According to r2SCAN+rVV10, the reaction Ta(NMe2)5 → Ta(NMe2)4* + NMe2* (dissociative adsorption) on bare Cu(111) facet (0.88 nm² cell) (remark: crowded by its periodic images) has a q_Bader of the reacting Cu atom at the TS of 0.08 e, a q_Bader of the reacting Ta atom at the TS of 2.44 e and a q_Bader of the reacting N atom at the TS of -1.14 e.